formula & symmetry & system & theory & remark & result \\
\hline
LiCuAl$_2$Se$_4$ (lithium copper aluminum selenide) & P222$_1$, No. 17 & (101) facet & band alignment (HSE06, as a correction to r²SCAN+rVV10) & from the mean of two faces 0.9 eV apart; about 0.4 eV more on a face of like energy & VBM offset below the O₂/H₂O redox level at pH 7 (HSE06) 0.63 eV \\
Pb$_4$O$_3$Br$_2$ & Ccce, No. 68 & (111) facet, against: water & band alignment (HSE06, as a correction to r²SCAN+rVV10) & about 0.4 eV less on a face of like energy & VBM offset below the O₂/H₂O redox level at pH 7 (HSE06) 0.26 eV; lesser of the H₂ and O₂ evolution margins in neutral water at the lowest-energy facet with the HSE06 hybrid functional 0.26 eV \\
BaSrZnTeO6 & P4/nmm & (101) surface & band alignment (HSE06, as a correction to r²SCAN+rVV10) & about 1.6 eV more on a face of like energy & VBM offset below the O₂/H₂O redox level at pH 7 (HSE06) 0.67 eV \\